Simulation summary

1. (10$\bar{1}$0) La$_{6}$AlTe$_{2}$ surface (P$\bar{6}$2m, hexagonal), 22.4 Å thick film: MS-PBEl (remark: doubtful: it includes the strain energy of another functional's geometry) specific surface energy 0.60 J m-2